Simulation summary

formula	symmetry	method	crystal density [g cm⁻³]	decomposition energy ΔEd (compound minus competing phases) [meV atom⁻¹]	E_coh [eV per atom]
LaSbN2	P212121, orthorhombic	r²SCAN+rVV10	6.80	130	4.87
K2Sr(O2)2	I-42d	r2SCAN	3.01	81	3.64